Computed values

compound & space group & system & functional & remark & result \\
\hline
one H atom on free-standing monolayer h-BN with a four-atom hole (one N and its three neighbours) whose 6 rim atoms are replaced by O & - & where it lands & HSE06-D3(BJ) on r2SCAN+rVV10 geometries & - & total spin magnetic moment 1 Bohr magnetons; calculated HOMO–LUMO gap at the Γ point in a periodic sheet of 68 atoms 5.81 eV \\
Nb3Bi & Pm-3n & r2SCAN structure & PBEsol & - & areal ballistic conductance for transport normal to the (001) plane 0.214 ×10¹⁵ S/m²; areal ballistic conductance for transport normal to the (110) plane 0.226 ×10¹⁵ S/m²; areal ballistic conductance for transport normal to the (111) plane 0.235 ×10¹⁵ S/m² \\
reaction SiF2I* → SiF2* + I* on Ru/Si-terminated CsCl-type RuSi(110) & - & - & optB88-vdW//rev-vdW-DF2 & not checked against measurements & Δ_rE for separately adsorbed species -0.05 eV \\
hydroxylated monoclinic ZrO2(-111) surface (4.5 bridging OH/nm²) & - & C atom (in C2F3O2; bonded to 2 O and C) of reacted CF3COOH (split into C2F3O2 (on Zr) and H (on O)), adsorbate coverage of 0.75 per nm² & PBEsol ΔSCF on r2SCAN+rVV10 geometries & not checked against measurements; other products may be lower; less sure, as electrons probably drifted into a level that the hole pulls down & BE(C 1s) − BE(C 1s, C bonded to 2 O and C in CF3COOH gas) -2.46 eV \\